According to r²SCAN, TiTaN$_{2}$ (P4/mmm) has an interband part of Im ε(ω) at a photon energy of 0.5 eV of 31, an interband part of Im ε(ω) at a photon energy of 0.75 eV of 11, an interband part of Im ε(ω) at a photon energy of 1 eV of 6.3, an interband part of Im ε(ω) at a photon energy of 1.25 eV of 5.8, an interband part of Im ε(ω) at a photon energy of 1.5 eV of 5.0 and an interband part of Im ε(ω) at a photon energy of 2 eV of 2.7.
According to r²SCAN, Pd$_{3}$In$_{2}$S$_{2}$ (R$\bar{3}$m) has an interband part of Im ε(ω) at a photon energy of 3 eV of 7.7 and an interband part of Im ε(ω) at a photon energy of 5 eV of 5.7.
According to r²SCAN, La$_{4}$IrSn (C2/c) has an interband part of Im ε(ω) at a photon energy of 3 eV of 13 and an interband part of Im ε(ω) at a photon energy of 5 eV of 7.6.
According to r²SCAN, SrAl2 (Imma) has an interband part of Im ε(ω) at a photon energy of 3 eV of 19 and an interband part of Im ε(ω) at a photon energy of 5 eV of 3.3.
At the r²SCAN level, CaCu$_{2}$Ga (R$\bar{3}$m) shows an interband part of Im ε(ω) at a photon energy of 3 eV of 4.4 and an interband part of Im ε(ω) at a photon energy of 5 eV of 5.2.
At the r²SCAN level, BaCa$_{2}$Ga$_{2}$Al$_{3}$ (P6$_{3}$/mmc) shows an interband part of Im ε(ω) at a photon energy of 0.5 eV of 23, an interband part of Im ε(ω) at a photon energy of 0.75 eV of 36, an interband part of Im ε(ω) at a photon energy of 1 eV of 45, an interband part of Im ε(ω) at a photon energy of 1.25 eV of 32, an interband part of Im ε(ω) at a photon energy of 1.5 eV of 24 and an interband part of Im ε(ω) at a photon energy of 2 eV of 22.
At the r²SCAN level, Sr2RhAuC (P4/mmm) shows an interband part of Im ε(ω) at a photon energy of 3 eV of 7.1 and an interband part of Im ε(ω) at a photon energy of 5 eV of 3.7.
According to r²SCAN, Ag$_{5}$Al$_{3}$ (Pmm2) has an interband part of Im ε(ω) at a photon energy of 3 eV of 8.0 and an interband part of Im ε(ω) at a photon energy of 5 eV of 3.7.
According to r²SCAN, Nb$_{2}$VMo$_{2}$ (R$\bar{3}$m) has an interband part of Im ε(ω) at a photon energy of 3 eV of 18 and an interband part of Im ε(ω) at a photon energy of 5 eV of 18.
At the r²SCAN+rVV10 level, La$_{6}$GeS$_{5}$ (C2/m) shows an interband part of Im ε(ω) at a photon energy of 3 eV of 4.3 and an interband part of Im ε(ω) at a photon energy of 5 eV of 4.5.
At the r²SCAN level, ErNi₂B₂ (C2/c, monoclinic) shows an interband part of Im ε(ω) at a photon energy of 0.5 eV of 57, an interband part of Im ε(ω) at a photon energy of 0.75 eV of 43, an interband part of Im ε(ω) at a photon energy of 1 eV of 32, an interband part of Im ε(ω) at a photon energy of 1.25 eV of 21, an interband part of Im ε(ω) at a photon energy of 1.5 eV of 22 and an interband part of Im ε(ω) at a photon energy of 2 eV of 15.
According to r²SCAN, ScPtGa (Pnma) has an interband part of Im ε(ω) at a photon energy of 0.5 eV of 62, an interband part of Im ε(ω) at a photon energy of 0.75 eV of 44, an interband part of Im ε(ω) at a photon energy of 1 eV of 27, an interband part of Im ε(ω) at a photon energy of 1.25 eV of 17, an interband part of Im ε(ω) at a photon energy of 1.5 eV of 14 and an interband part of Im ε(ω) at a photon energy of 2 eV of 13.